r²SCAN run on In4Y3La2 (P2_1/c, #14) finished: electrons per atom (filled shells, La 5d) = 2.0, band centre from the Fermi level (filled shells, La 5d) = -1.24 eV, electrons per atom (filled shells, La 4f) = 0.1, band centre from the Fermi level (filled shells, La 4f) = -0.72 eV, electrons per atom (filled shells, Y 4d) = 1.8, band centre from the Fermi level (filled shells, Y 4d) = -1.31 eV
r²SCAN+rVV10 run on Ba2ZnSbP (P21/m) finished: mean Bader charge (Ba) = 1.34 e, mean Bader charge (Zn) = 0.17 e, mean Bader charge (Sb) = -1.29 e, mean Bader charge (P) = -1.55 e
r²SCAN run on ZnCo3La3 (Cmcm, #63) finished: states at the Fermi level = 0.68 per eV per atom
r²SCAN shifted to the HSE06 gap run on Sb2P3O12 (R-3, #148) finished: theoretical onset above band gap = 1.89 eV, onset of direct absorption at 10 per μm = 3.13 eV, direct absorption at 589 nm = 0.00 per μm, efficiency of an ideal solar cell 0.5 μm thick by direct absorption = 0.7 %